Calculated properties

The band of the rock of CH3 bonded to N (mixed with the antisymmetric deformation of CH3 bonded to N; the highest in wavenumber of 3 such; 3 modes per cell) at the reacting site after the step O-H* + Hf(NMe2)4 → O-Hf(NMe2)3* + HNMe2 on OH/NH-terminated β-Si3N4(0001) (6.0 OH nm⁻², 6.0 NH nm⁻²) (1.5 nm² cell) was studied in r2SCAN+rVV10 (remark: such values missed their lab check in r2SCAN+rVV10; the product may have lower forms), where its ω_harm (intensity-weighted mean) equals 1284 1/cm. Within rev-vdW-DF2, the band of the antisymmetric deformation of CH3 bonded to Si (6 modes per cell) at the reacting site before the step O-SiMe3* + GaMe3 → O-GaMe2* + SiMe4 (earlier: SiMe3(NMe2) binds at O-H and loses NMe2 as HNMe2) on alpha-cristobalite SiO2 (101) surface carrying 4.9 × 10¹⁴ single silanols/cm² (1.6 nm² cell) (remark: such values missed their lab check in r2SCAN+rVV10) is found to have an ω_harm (intensity-weighted mean) of 1414 1/cm. Within r2SCAN+rVV10, a gain peak (mostly the O-H stretch of hydrogen-bonded OH bonded to two Al and Ru; the higher in wavenumber of 2 such) in the infrared difference spectrum (after less before, reacting groups only, field normal to the surface, 20 cm-1 line width) of the step O-H* + Ru(EtCp)2 → O-Ru(EtCp)* + EtCpH on hydroxylated α-Al2O3(0001) (15.3 bridging OH/nm²) (1.4 nm² cell) (remark: such values missed their lab check in r2SCAN+rVV10; the product may have lower forms) is found to have a band position (harmonic approximation) of 3634 1/cm. The band of the wag of CH2 bonded to C and Ru (mixed with the bend of CH bonded to two C and Pt; one mode per cell) at the reacting site after the step Pt(MeCp)Me3 → C9H15Pt* + H* (Pt(MeCp)Me3 dissociates at a C-H bond of the ring's methyl) on Ru(0001), with a quarter layer of O in hcp hollows (2×2) (1.0 nm² cell) was studied in rev-vdW-DF2 (remark: such values missed their lab check in r2SCAN+rVV10; the product may have lower forms), where its band position (harmonic approximation) equals 1049 1/cm. Within r2SCAN+rVV10, the band of the antisymmetric deformation of CH3 bonded to Ga (4 modes per cell) at the reacting site before the step O-GaMe2* + H2O → O-GaMe(OH)* + CH4 (earlier: GaMe3 binds at O-H and loses Me as CH4) on amorphous InGaZnO4 with 6.9 OH/nm² (1.2 nm² cell) (remark: such values missed their lab check in r2SCAN+rVV10; one small patch, and a learned potential made the glass) is found to have an ω_harm (intensity-weighted mean) of 1446 1/cm and a vibrational wavenumber in the harmonic approximation with hydrogen exchanged for deuterium of 1045 1/cm. Within DFT-r2SCAN, B on Ga's site next to a vacancy of Ga in wurtzite GaN (space group P63mc) (charge 0, C1 symmetry, local vibrational mode: the 3rd highest of 6, in a phonon gap) (remark: its lab check passed, but had no case like this; the ground state's spin is unsure) is found to have a harmonic wavenumber ν̃ of 490 1/cm and a harmonic local-mode frequency with boron-10 substituted for the defect's boron-11 atom of 493 1/cm. The band of the symmetric Si-H stretch of SiH3 bonded to Si (2 modes per cell) at the reacting site after the step Si2H6(g) → SiH3* + SiH3* (at two neighbouring top atoms (bare Si and bare Si)) on otherwise H-covered Si(111) (1.2 nm² cell) was studied in r2SCAN+rVV10 (remark: the product may have lower forms), where its ω_harm (intensity-weighted mean) equals 2200 1/cm, its anharmonic wavenumber estimated from a Morse potential equals 2123 1/cm and its vibrational wavenumber in the harmonic approximation with hydrogen exchanged for deuterium equals 1565 1/cm.